1. AlB2-type CaGa2 [P6/mmm, no. 191]: PET-OMAD-S (machine-learned potential) cell volume per atom 21 Å3/atom
2. WSSe [R3m], sheet, 2 layers: LDA (remark: doubtful) E_vac − E_CBM 4.8 eV